1. HfS$_8$SnTiZr (space group P2/m, No. 10): hybrid DFT (HSE06) calculated minimum direct band gap 1.416 eV
2. Co$_2$Pt (space group P$\bar{3}$m1, No. 164), -1% biaxial strain in the (0001) plane: PBEsol+DMFT maximum PM-phase persistent d-shell moment 0.963 μB, largest instantaneous d-shell magnetic moment 1.686 μB, quasi-particle mass in units of the bare band mass 2.387
3. CSi$_7$ (space group P$\bar{4}$m2, No. 115), +3% uniaxial strain along [110], other dimensions held: GFN1-xTB (tight binding) energy relative to the unstrained structure 8.250 meV/atom, uniaxial stress σ (positive in tension) 4.648 GPa
4. HfI$_2$O (space group R3m, No. 160), at 0.5 GPa: rev-vdW-DF2 mean atomic volume 23.4 Å^3/atom
5. CeCoNiSb2 (space group P4/nmm), on the lattice of CeCoNiAs2: SOGGA D(E) averaged from about 0.2 eV below to about 0.2 eV above E$_F$ 0.650 states/eV per atom
6. Nb2MoCrN4 (space group P-6m2): DFT-PBEsol formation energy -0.87 eV atom⁻¹
7. N$_2$TaW (space group P$\bar{6}$m2, No. 187), -3.6% biaxial strain in the (0001) plane, other dimensions held: LDA (VWN) calculated band gap 0.00 eV
8. Cu$_2$GeSb$_2$SiTi$_2$ (space group P$\bar{4}$m2, No. 115), on the lattice of Zr2Cu2GeSiSb2: r²SCAN+SOC D(E) averaged from about 0.2 eV below to about 0.2 eV above E$_F$ 0.315 states/eV per atom